{"formula": "Cd₃ZnSe₄", "sg": "R3m, No. 160", "xc": "DFT-r2SCAN", "mean atomic volume [Å3/atom]": 27.3}
{"formula": "FeCo₃Ga₄", "sg": "P4/mmm, No. 123", "xc": "rVV10", "remark": "doubtful", "mean atomic volume [Å3/atom]": 12.3}